Simulation summary

a-InGaZnO4 (cooling rate 3 K/ps), Ga atom (bonded to 4 O; 3.52 Å from the defect) at an O vacancy (charge +2; the missing O was bonded to 1 In, 1 Ga and 2 Zn; nearest metals Zn at 2.2 Å, In at 2.5 Å, Ga at 2.7 Å, Zn at 3.0 Å and In at 3.5 Å) by DFT-r2SCAN (remark: not checked against measurements; a learned potential made the glass; includes a lasting rearrangement of the glass; without the cell's charged background, about 0.2 eV higher per unit of positive charge; with the core hole its sign may differ) => initial-state Ga 1s binding-energy shift (relative to its element's mean in the defect-free film) -0.17 eV, initial-state Ga 1s binding-energy shift (relative to the same atom without the defect) 0.11 eV